Calculated properties

1. Cl-loss channel forming AlClBr⁻ in DEA to gaseous AlCl2Br: PBE0-D3(BJ)//ωB97X-D3(BJ) (remark: not checked against measurements) thermodynamic energy threshold E_thr at 0 K 2.47 eV
2. clean W(110), reaction MoCl5 → MoCl4* + Cl* at a full inhibitor layer of pyrrole (bound by pyrrole → C4H4N* + ½ H2; 4.7 per nm²), slab cell with a surface area of 1.48 nm²: r2SCAN+rVV10 (remark: not checked against measurements; from a constrained structure, not a true saddle; the top may be a constrained point on the way into the layer) saddle-point energy relative to the isolated reactants -0.99 eV, ΔETS, inhibited minus uninhibited surface, each at its best site 5.77 eV
3. reaction Ti(N(CH3)2)(NH2)(Cp)* → Ti(N(CH3)2)(Cp)* + NH2* on N/Ti-terminated TiN(100): harmonic transition-state theory on RPBE//rev-vdW-DF2 log10(k1/s⁻¹), forward step, T = 200 °C -0.8, log10(k1/s⁻¹), forward step, T = 300 °C 1.6, log10(k1/s⁻¹), forward step, T = 400 °C 3.3, log10(k_rev/s⁻¹) at 300 °C, per site at unit coverages 7.6
4. pseudomorphically strained Fe thin film on face-centered cubic Co(111): PBEsol (remark: the same calculation in r2SCAN+rVV10 missed its lab check on wetting) energy cost per atom of growing monolayer 3 from strain-free bulk metal 0.16 eV
5. Cl-terminated Si(100)-(2×1), one Cl per dimer atom, etch step (*Ge)SiCl3 → *GeCl + SiCl2(g) (SiCl2 leaving; once the site has reacted with 2 Cl2; Ge in place of two of the site's Si neighbours), A = 1.18 nm² per surface cell: RPBE//r2SCAN+rVV10 (remark: not checked against measurements; includes the strain of a crowded layer) surface reaction energy before product desorption 0.38 eV
6. m-HfO2, Ru at an interstitial site, total spin moment of 2 μB in the +4 charge state and 1 μB in the +3 charge state: HISS (remark: an unsure charge correction; the host also self-traps holes; such barriers missed their lab check, and real ones can be far lower) classical hole capture barrier at charge +3 from the configuration coordinate diagram 0.03 eV, Marcus activation energy for hole capture by the defect in charge state +3 0.02 eV
7. Ga-Zn-O in the amorphous phase (Ga:Zn at. ratio 1:1), O atom (neighbours Ga at 1.89 Å (which has 4 O), Zn at 2.02 Å (3 O), Ga at 2.04 Å (4 O), Zn at 2.19 Å (4 O); 2.15 Å from the defect) at an O vacancy (charge +1; the missing O was bonded to 1 Ga and 2 Zn; nearest metals Ga at 1.6 Å, Zn at 1.9 Å, Zn at 1.9 Å, Zn at 3.4 Å and Zn at 3.5 Å): LAK on r2SCAN geometries (remark: a learned potential made the glass; this form is never the stable one in HSE06) atomic s spin population ρs in the PAW sphere 0.008 electrons, p-projected spin density integrated over the atomic PAW sphere 0.045 electrons
8. clean RuAl(110) slab, F atom (in F5Mo; bonded to Mo, and to Al of the surface; F-Mo 2.06 Å, F-surface Al 1.84 Å) of reacted MoF6 (split into F5Mo (on Al and Ru) and F (on Al and Ru)), surface coverage 1.00 nm⁻²: RPBE ΔSCF on r2SCAN+rVV10 geometries (remark: its lab check passed, but had no case like this; other products may be lower) binding energy Eb of the fluorine 1s level with respect to the Fermi energy after calibration to one experimental line 684.98 eV